DFT results

BDMADMS on bare Al(111), coverage 0.91 per nm², intact by r2SCAN+rVV10 -> shortest bond from adsorbate N to surface Al 2.18 Å, largest change in Si-N bond length on adsorption 0.123 Å, largest change in C-N bond length on adsorption 0.045 Å, largest change in Si-C bond length on adsorption -0.016 Å
N(CH3)2 on Al-terminated γ-TiAl(110) with 8.8 C nm⁻² preadsorbed, 1.37 nm² cell by rev-vdW-DF2 (remark: the surface itself rearranges; the layer rearranges into a lower form than its reference; an adsorbed state may be short-lived; may include a further rebuilding of the surface; the layer is metastable) -> shortest bond from adsorbate N to surface Al 1.97 Å, C-H bond length within the adsorbate 1.10 Å, longest C-N bond length within the adsorbate 1.49 Å